- Cu2Te (space group C2/m), neutral Te interstitial, 24-atom cell: r2SCAN+D3(BJ)-ATM density of states N(E) averaged over approximately E$_{F}$ ± 0.4 eV 0.277 states/eV per atom
- NiZn$_{6}$ (space group Cmcm), Cd incorporated on the Zn sublattice (next to 2 Ni and 7 Zn), 1 in 24: DFT (r2SCAN) density of states N(E) averaged over approximately E$_{F}$ ± 0.4 eV 0.251 states/eV per atom
- Ta$_{3}$PbS$_{6}$ (space group P6$_{3}$/mcm), neutral Ta vacancy (site 2 of 2), 40-atom cell: SOGGA density of states N(E) averaged over approximately E$_{F}$ ± 0.4 eV 0.334 states/eV per atom
- Hf$_{3}$NbMo$_{2}$N$_{6}$ (space group R3), Ta incorporated on the Nb sublattice, 1 in 4: optB88-vdW density of states N(E) averaged over approximately E$_{F}$ ± 0.4 eV 0.288 states/eV per atom
- NbNi$_{2}$ (space group Fd$\bar{3}$m): WC density of states N(E) averaged over approximately E$_{F}$ ± 0.4 eV 1.423 states/eV per atom
- Y$_{8}$GaP$_{3}$Se$_{4}$ (space group R$\bar{3}$m), neutral P vacancy, 32-atom cell: DFT (PBEsol) density of states N(E) averaged over approximately E$_{F}$ ± 0.4 eV 0.368 states/eV per atom
- Ba$_{4}$Ge$_{2}$O (space group P2$_{1}$/m), As incorporated on the Ge sublattice (site 2 of 2), 12.5% As: DFT (PBEsol) density of states N(E) averaged over approximately E$_{F}$ ± 0.4 eV 0.398 states/eV per atom
- YPd4Ga8 (space group I4/mmm): optB86b-vdW density of states N(E) averaged over approximately E$_{F}$ ± 0.4 eV 0.337 states/eV per atom
- InGaSb2 (space group C222), Cd substituting for In, 1 in 8: DFT (PBEsol) density of states N(E) averaged over approximately E$_{F}$ ± 0.4 eV 0.393 states/eV per atom
- hcp Ru (space group P63/mmc), V substituting for Ru, 1 in 36: optPBE-vdW density of states N(E) averaged over approximately E$_{F}$ ± 0.4 eV 0.838 states/eV per atom
- YZr$_{3}$N$_{4}$ (space group Cmmm), neutral N vacancy (next to 1 Y and 5 Zr), 32-atom cell: hybrid DFT (HSE06) density of states N(E) averaged over approximately E$_{F}$ ± 0.4 eV 0.236 states/eV per atom
- Hf$_{2}$TaNbO$_{8}$ (space group Cmm2): hybrid DFT (HSE06) density of states N(E) averaged over approximately E$_{F}$ ± 0.4 eV 0.419 states/eV per atom
- HfFeCo4 (space group F-43m): r2SCAN+rVV10 density of states N(E) averaged over approximately E$_{F}$ ± 0.4 eV 0.910 states/eV per atom, near-E$_{F}$ spin polarization -56.64 %, max. atomic spin moment m$_{s}$ 3.079 μB
- RuCo$_{2}$PtAl$_{4}$ (space group P4/mmm): DFT (r2SCAN) density of states N(E) averaged over approximately E$_{F}$ ± 0.4 eV 0.335 states/eV per atom
- Sc$_{3}$Ni$_{8}$Sn (space group Cm), neutral Ni vacancy (site 1 of 4), 36-atom cell: hybrid DFT (HSE06) density of states N(E) averaged over approximately E$_{F}$ ± 0.4 eV 0.552 states/eV per atom
- Pd$_{7}$Cu (space group Fm$\bar{3}$m), neutral Pd vacancy (next to 12 Pd), 32-atom cell: DFT (PBEsol) (remark: doubtful) density of states N(E) averaged over approximately E$_{F}$ ± 0.4 eV 1.351 states/eV per atom
- Heusler MnCo$_{2}$Sn, Rh incorporated on the Co sublattice, 1 in 16: DFT (r2SCAN) density of states N(E) averaged over approximately E$_{F}$ ± 0.4 eV 0.535 states/eV per atom, net spin magnetisation per cell 41.75 μB, max. atomic spin moment m$_{s}$ 3.509 μB
- Co5Cu (space group Pm): DFT (PBEsol) (remark: doubtful: it relaxed to a cell whose proportions differ from the given one's by over 8%) density of states N(E) averaged over approximately E$_{F}$ ± 0.4 eV 0.927 states/eV per atom, near-E$_{F}$ spin polarization -53.24 %, max. atomic spin moment m$_{s}$ 1.580 μB
- Ca$_{3}$ScNBi$_{2}$ (space group Immm): optB88-vdW density of states N(E) averaged over approximately E$_{F}$ ± 0.4 eV 0.097 states/eV per atom
- Ca2Au3Bi (space group P6/mmm), Na substituting for Ca (next to 12 Au and 2 Ca), 1 in 12: DFT (PBEsol) (remark: doubtful) density of states N(E) averaged over approximately E$_{F}$ ± 0.4 eV 0.370 states/eV per atom
- Zr2PbO2 (space group I4/mmm): r2SCAN+rVV10 density of states N(E) averaged over approximately E$_{F}$ ± 0.4 eV 0.421 states/eV per atom
- W (space group Pm$\bar{3}$n), Ta substitutional (12-fold site), 1 in 32: vdW-DF3-opt2 density of states N(E) averaged over approximately E$_{F}$ ± 0.4 eV 0.445 states/eV per atom
- Hf$_{4}$Ta$_{2}$Al$_{3}$C$_{3}$ (space group C2/c), neutral Hf vacancy (site 1 of 2), 24-atom cell: DFT-LDA density of states N(E) averaged over approximately E$_{F}$ ± 0.4 eV 0.431 states/eV per atom
- Ga$_{5}$P$_{3}$Sb$_{2}$ (space group Imm2): DFT (PBEsol) (remark: doubtful: the average over energy may be far from the value at the Fermi level itself, and can even change the other way) density of states N(E) averaged over approximately E$_{F}$ ± 0.4 eV 0.027 states/eV per atom
- Sr$_{2}$Ca$_{2}$Au (space group C2/m), neutral Ca vacancy (site 2 of 2), 30-atom cell: hybrid DFT (HSE06) (remark: doubtful: a label or description may not fit the structure that was computed) density of states N(E) averaged over approximately E$_{F}$ ± 0.4 eV 0.785 states/eV per atom
- Sc$_{6}$Ru$_{4}$Ir (space group Imm2): DFT (r2SCAN) density of states N(E) averaged over approximately E$_{F}$ ± 0.4 eV 0.585 states/eV per atom, shear modulus (VRH average) 42.05 GPa, Hill Young's modulus E$_{H}$ 113.7 GPa, Sc$_{6}$Ir$_{5}$–Sc$_{6}$Ru$_{5}$ mixing energy (Immm endmembers as reference) 1.688 meV per atom, Poisson's ratio ν$_{H}$ in the Hill approximation 0.352, v$_{L}$ (polycrystal) 4.987 km/s
- W$_{3}$Pt$_{11}$ (space group Pm), neutral W vacancy (site 2 of 2), 28-atom cell: DFT (PBEsol) density of states N(E) averaged over approximately E$_{F}$ ± 0.4 eV 0.770 states/eV per atom
- Y$_{4}$Si$_{3}$ (space group I$\bar{4}$3d), neutral Y vacancy, 28-atom cell: vdW-DF density of states N(E) averaged over approximately E$_{F}$ ± 0.4 eV 0.544 states/eV per atom
- AuAl (space group P4/nmm): N12 density of states N(E) averaged over approximately E$_{F}$ ± 0.4 eV 0.272 states/eV per atom
- Mg2CdAg3Cu2 (space group C222): DFT (r2SCAN) density of states N(E) averaged over approximately E$_{F}$ ± 0.4 eV 0.280 states/eV per atom, MgAg$_{2}$Cu–MgCd$_{2}$Cu mixing energy (I4/mmm endmembers as reference) -12.44 meV per atom
- LaRhNiAl$_{2}$ (space group Cmme): DFT (r2SCAN) density of states N(E) averaged over approximately E$_{F}$ ± 0.4 eV 0.600 states/eV per atom
- CoPd$_{2}$Al$_{3}$ (space group P4/mmm), Au incorporated on the Co sublattice, 1 in 4: WC density of states N(E) averaged over approximately E$_{F}$ ± 0.4 eV 0.415 states/eV per atom, near-E$_{F}$ spin polarization -11.62 %, max. atomic spin moment m$_{s}$ 0.618 μB